Compound	Symmetry	Theory	Volume [Å³ per atom]
Zn2SeTe	Pmc21, No. 26	DFT-PBEsol	25.0